| crystal | symmetry | case | method | remark | result |
|---|---|---|---|---|---|
| C | Fd-3m | N on C's site next to a vacancy of C, charge -1, spin 1, about C3v symmetry, nucleus: C with 4 C at 1.49 to 1.55 Å, 1.49 Å from the atom with the most spin, mean of 3 alike | r²SCAN on HSE06 geometries | in a test radical the isotropic part was over 25% off the all-electron value | carbon-13 contact hyperfine coupling -10.6 MHz; b(¹³C) (where A∥ = a + 2b) 0.67 MHz |
| 4H-SiC | P63mc | interstitial Ti, 4H polytype, charge +3, spin 1/2, about Cs symmetry, nucleus: C with 4 Si at 1.84 to 1.89 Å, 3.92 Å from the atom with the most spin | PBEsol on HSE06 geometries | a mean over unlike nuclei or directions | carbon-13 contact hyperfine coupling 12.2 MHz; b(¹³C) (where A∥ = a + 2b) 1.32 MHz; net unpaired spin inside the atomic Voronoi polyhedron 0.011 electrons |